Calculated properties

- dissociation of adsorbed MoO2Br2 into MoOBr2* and O* on Si-terminated t-MoSi2(112) (tetragonal): rev-vdW-DF2 (remark: this method puts whole depositions too far uphill) reaction energy relative to isolated adsorbed species, without coadsorbate interactions -0.57 eV
- surface reaction CH3CH2CH2CH(ads) → CH3CH2CH2C(ads) + H(ads) on C49-TiSi2(021) with Si termination (lattice parameters a < c < b): r2SCAN+rVV10//rev-vdW-DF2 (remark: not checked against measurements) reaction energy relative to isolated adsorbed species, without coadsorbate interactions -0.42 eV